Simulation summary

Within DFT-PBEsol, PdAl [Pm-3m, #221] (lattice fixed to that of NiAl) is found to have a DOS within ~0.2 eV of E$_F$ of 0.280 states/eV per atom and a mean Fermi velocity ⟨v$_F$⟩ of 10.93 10⁵ m/s.
chrysoberyl (BeAl$_2$O$_4$) (shear strain of +1.12% between the [001] and [100] directions) was studied in DFT-PBE, where its m$_e$* equals 0.42 mₑ.
Within MS2, BiSbO$_3$ [R-3, #148] is found to have a m$_e$* of 0.76 mₑ.
Al$_2$InGa$_3$Sb$_6$ [P31m, #157] (+2.4% (0001) biaxial strain) was studied in DFT-PBEsol, where its strain-induced change in total energy equals 11.28 meV/atom and its ⟨σ$_∥$⟩ (tension positive) equals 2.453 GPa.
Within vdW-DF-C09, AuCl [P4$_2$/ncm, #138] is found to have a harmonic average of the effective mass of holes over crystal directions of 0.802 mₑ.
Ta$_3$Nb$_4$N$_7$ [C2/m, #12] was studied in PET-OMAD-S (machine-learned potential), where its atomic volume equals 10.5 Å³ per atom.
Within rev-vdW-DF2, TiSSe [P-3m1, #164] (lattice fixed to that of HfSSe) is found to have a C33 of 10.28 GPa, a C44 of 8.18 GPa and a ν$_{VRH}$ of 0.081.
Within SCAN, Ta [Fm-3m, #225] is found to have a DOS within ~0.2 eV of E$_F$ of 1.125 states/eV per atom and a mean Fermi velocity ⟨v$_F$⟩ of 6.048 10⁵ m/s.
Within PBE0@PBE, AlTaO4 [C2/m] is found to have a theoretical energy band gap of 6.67 eV.
Within DFT-PBEsol, InGa$_6$AlN$_8$ [Cm, #8] (-1.5% [100] uniaxial strain) is found to have a largest Ga–ligand distance in the first coordination shell of 1.994 angstrom and an average Poisson strain of 0.367 %.
Within DFT (r2SCAN), ZrTi$_3$Si$_2$Ge$_2$ [Pm, #6] (+0.8% (010) biaxial strain) is found to have an atomic volume of 16.3 Å³ per atom.
Mn3IrAl3Sn [P-6m2] was studied in DFT (LDA) (remark: doubtful: it includes the strain energy of another functional's geometry), where its formation energy per atom equals -0.01 eV atom⁻¹.